With r2SCAN ΔSCF on r2SCAN+rVV10 geometries, we obtain for a surface Co atom (bonded to 2 H and 7 Si; 0.3 Å below the adsorbate-free surface's top heavy atom) beside reacted H2 (split into 2 × H (on Co and Si)) on clean CoSi$_2$(111) surface with Si–Co–Si trilayer termination (coverage 0.91 per nm²) (remark: its lab check passed, but had no case like this; its calibration, in a metal, may not carry over; other products may be lower) a Co 2p3/2 core-electron binding energy (CEBE) from E$_F$ on a scale anchored to one measured line of 778.64 eV.

With PBEsol ΔSCF on r2SCAN+rVV10 geometries, we obtain for a surface Co atom (bonded to 9 Co, and to Hf of the adsorbate; 0.2 Å below the adsorbate-free surface's top heavy atom) beside intact adsorbed HfCl4 on bare Co(0001) (coverage 1.19 per nm²) (remark: its lab check passed, but had no case like this; its calibration, in a metal, may not carry over; about the mean of a spin-split line) a Co 2p3/2 core-electron binding energy (CEBE) from E$_F$ on a scale anchored to one measured line of 778.40 eV.